Calculated properties

Compound; System; Method; Remark; Initial-state energy, EIS, with the lone neutral dangling bond and NH3 in the gas phase as the energy zero [eV]; FS energy referenced to the separated reactants, neutral dangling bond and gas-phase NH3 [eV]
Si dangling bond back-bonded to three Si atoms near the HfO2/Si(001) interface; 0.7 Å into the Si from interface 2, the lower (001) face of Si against HfO2, total charge 0, reaction: Si• + NH3 → Si-NH2 + H; r2SCAN; "one path at one site in one model; the released atom ends up bonded, not free; not checked against measurements"; -0.73; -0.82